| Compound | Symmetry | Method | Magnitude of the volume change per added H atom [Å^3] |
|---|---|---|---|
| cubic intermetallic GdCu4Ag | F-43m | DFT-r2SCAN | 3.4 |